Calculations on Pt2Ta2HfS10 (space group #12) ((001) plane strained biaxially by +4.5%) with r²SCAN+D3(BJ) yield a N(E) within ~0.4 eV of EF of 0.336 states/eV per atom, an elastic strain energy of 20.84 meV per atom and a direction-averaged in-plane stress σip (positive for tension) of 3.489 GPa.